Computed values

Within RPBE, Sn2F3I [Cmcm] ([100] axis strained uniaxially by -0.5%) is found to have a calculated band gap of 2.31 eV.
Within rev-vdW-DF2, Ni2Sb2S3Se3 [R3] is found to have a calculated band gap of 0.00 eV.